DFT results

Compound; Case; Method; Remark; Result
single Ga-for-Si substitution in the terminating Si plane of PtSi(011); axes b < a < c; r²SCAN+rVV10 on rescaled rev-vdW-DF2 geometries; the same calculation in rev-vdW-DF2 missed its lab check on pure metals; "substitution energy (Ga taken from gaseous GaH3 minus 3/2 H2, Si returned to solid Si) -1.87 eV; segregation energy (from the like site 5.1 Å deep, negative if this site is favored) 0.00 eV"
W in place of one Si atom 4.5 Å below the Si-terminated hexagonal MoSi2(10-11) surface; -; RPBE on rescaled rev-vdW-DF2 geometries; the same calculation in rev-vdW-DF2 missed its lab check on pure metals; substitution energy (W taken from solid W, Si returned to solid Si) 2.44 eV
NbSi2(10-12) slab with one Hf atom substituted at the Nb site 0.7 Å below its Si-terminated surface; -; rev-vdW-DF2; this method missed its lab check on pure metals; "substitution energy (Hf taken from solid Hf, Nb returned to solid Nb) 0.04 eV; segregation energy (from the like site 4.1 Å deep, negative if this site is favored) -0.19 eV"
S_Rh in Rh(111) (site depth 2.2 Å); -; BEEF-vdW on rescaled rev-vdW-DF2 geometries; the same calculation in rev-vdW-DF2 missed its lab check on pure metals; "substitution energy (S taken from gaseous H2S minus H2, Rh returned to solid Rh) 0.84 eV; segregation energy (from the like site 4.3 Å deep, negative if this site is favored) -0.31 eV"
O in place of one Ti atom in the top plane of the Si/Ti-terminated C54-TiSi2(131) surface; axes a < b < c, O relaxes off the site; RPBE on rescaled rev-vdW-DF2 geometries; "the same calculation in rev-vdW-DF2 missed its lab check on pure metals; metastable, as the impurity lies lower away from the site"; "substitution energy (O taken from gaseous H2O minus H2, Ti returned to solid Ti) 0.97 eV; segregation energy (from the like site 4.6 Å deep, negative if this site is favored) -2.74 eV"
Br in place of one Si atom 0.5 Å below the Si-terminated tetragonal WSi2(112) surface; Br relaxes off the site; BEEF-vdW on rescaled rev-vdW-DF2 geometries; the same calculation in rev-vdW-DF2 missed its lab check on pure metals; "substitution energy (Br taken from gaseous HBr minus ½ H2, Si returned to solid Si) -0.44 eV; segregation energy (from the like site 4.4 Å deep, negative if this site is favored) -4.85 eV"
Cl in place of one Al atom 2.2 Å below the Al/Rh-terminated RhAl(110) surface; -; rev-vdW-DF2; this method missed its lab check on pure metals; "substitution energy (Cl taken from gaseous HCl minus ½ H2, Al returned to solid Al) 5.32 eV; segregation energy (from the like site 4.3 Å deep, negative if this site is favored) -0.53 eV"
ZrSi2(021) slab with one Ta atom substituted at the Zr site 4.3 Å below its Si-terminated surface; axes c < a < b; r²SCAN+rVV10 on rescaled rev-vdW-DF2 geometries; the same calculation in rev-vdW-DF2 missed its lab check on pure metals; "substitution energy (Ta taken from solid Ta, Zr returned to solid Zr) 1.11 eV; segregation energy (from the like site 4.6 Å deep, negative if this site is favored) -0.01 eV"